DFT results

a Si dangling bond (backed by two Si and one Ge) near the interface of nitrided SiO2 on Si0.75Ge0.25(110) strained to Si (0.7 Å into the Si0.75Ge0.25 from interface 1) was studied in HISS (remark: one site in one model; shallow levels aren't counted), where its energetically favoured charge state with E<sub>F</sub> at the top of the Si<sub>0.75</sub>Ge<sub>0.25</sub> valence band equals 0.00 e and its q(E<sub>F</sub> = E<sub>CBM</sub>), Si<sub>0.75</sub>Ge<sub>0.25</sub> equals -1 e. a Si vacancy near the interface of pseudomorphic Si<sub>0.75</sub>Ge<sub>0.25</sub> on Si(001) (0.7 Å into Si from interface 1, 4-fold Si-coordinated site) was studied in DFT-HSE06 (remark: one site in one model; shallow levels aren't counted; a nearby site is lower; a lower state of another sort isn't counted), where its energetically favoured charge state with E<sub>F</sub> at the top of the Si<sub>0.75</sub>Ge<sub>0.25</sub> valence band equals 0.00 e and its q(E<sub>F</sub> = E<sub>CBM</sub>), Si<sub>0.75</sub>Ge<sub>0.25</sub> equals -2 e. a Si vacancy with added 3 H near the interface of HfO2/SiO2 on Si0.75Ge0.25(001) strained to Si (d = 3.1 Å into Si<sub>0.75</sub>Ge<sub>0.25</sub>, measured from interface 1 (SiO<sub>2</sub> on the upper (001) face of Si<sub>0.75</sub>Ge<sub>0.25</sub>)) was studied in HISS (remark: one site in one model; shallow levels aren't counted), where its energetically favoured charge state with E<sub>F</sub> at the top of the Si<sub>0.75</sub>Ge<sub>0.25</sub> valence band equals 1 e and its q(E<sub>F</sub> = E<sub>CBM</sub>), Si<sub>0.75</sub>Ge<sub>0.25</sub> equals -1 e.